HSE run on PbGd8O13 (P21/m) finished: calculated Eg (direct) = 3.67 eV
HSE run on NaBaSnTaO₆ (F4̄3m, cubic) finished: calculated Eg (direct) = 5.53 eV, crystallographic density Dx = 7.03 g/cm³, energy relative to the most stable decomposition products = 10 meV/atom